DFT results

RPBE run on Sn7In6 in R-3m, (02-21) surface finished: vacuum work function = 3.86 eV
r2SCAN meta-GGA run on Zn5Pd5La2 in Pmmm finished: net magnetic moment μ = 0.00 μ_B/atom
r2SCAN meta-GGA run on InVRu2 in P4/mmm, (1 0 3) surface finished: surface energy per unit area = 2.10 J/m2
r2SCAN meta-GGA run on PtV7 in Im-3m, (3 1 0) surface finished: surface energy per unit area = 3.00 J/m2
r2SCAN+rVV10 run on Sc5S2 in C2/c, (1 0 0) surface finished: vacuum work function = 3.43 eV
r2SCAN meta-GGA run on BaMg2Au3 in P6/mmm, (21-30) surface (remark: perhaps lowered by a distortion) finished: surface energy per unit area = 0.64 J/m2
r2SCAN meta-GGA run on Nb7TiLi24O32 in Cm finished: bulk modulus B_0 = 103 GPa
r2SCAN meta-GGA run on Mo2BeB in Amm2, (100) surface finished: surface energy per unit area = 3.64 J/m2